Calculated properties

compound & space group & system & method & E$_{form}$ [eV/atom] & lab value \\
\hline
LiV$_{40}$C$_{16}$ (lithium vanadium carbide) & P1 & spin-unpolarized & r2SCAN & -0.39 & - \\
Cs$_{2}$NiO$_{2}$ (cesium nickel oxide) & I4/mmm & - & r2SCAN+U+rVV10 & -1.26 & - \\
BaSn$_{2}$S$_{3}$ (barium tin sulfide) & P2$_{1}$/m & - & r2SCAN+rVV10 & -1.20 & - \\
Y$_{11}$Ta$_{5}$O$_{28}$ (yttrium tantalum oxide) & C2/m & - & r2SCAN & -3.62 & - \\
TiSe$_{5}$ (titanium selenide) & Cmcm & - & r2SCAN+rVV10 & -0.65 & - \\
Bi$_{4}$As$_{3}$Se & Pm & - & r2SCAN+rVV10 & -0.07 & - \\
MoCrP$_{2}$ (molybdenum chromium phosphide) & P6$_{3}$/mmc & - & r2SCAN & -0.63 & - \\
chalcopyrite BeGeN$_{2}$ & - & - & r2SCAN & -0.76 & - \\
Zr$_{5}$Fe$_{4}$As$_{4}$ (zirconium iron arsenide) & R3m & - & r2SCAN & -0.45 & - \\
PrMnO$_{4}$ (praseodymium manganese oxide) & I4$_{1}$/amd & - & r2SCAN+rVV10 & -2.63 & - \\
Y$_{3}$ZrRh$_{4}$ intermetallic & P4/mmm & - & r2SCAN & -0.87 & - \\
Ti$_{48}$PS$_{24}$ & P2/m & spin-unpolarized & r2SCAN & -1.21 & - \\
zinc silicate phase IV & - & - & HSE06 & -2.13 & Zn2SiO4 (willemite, R-3): formation enthalpy = -1644 kJ/mol (298 K) \\
Y$_{2}$Co$_{12}$P$_{7}$ (yttrium cobalt phosphide) & P$\bar{6}$ & - & r2SCAN & -0.72 & - \\
pyrite-type platinum diphosphide & Pa$\bar{3}$ & - & r2SCAN & -0.79 & - \\
NbW$_{4}$Si$_{10}$ (niobium tungsten silicide) & I4/mmm & - & r2SCAN & -0.34 & - \\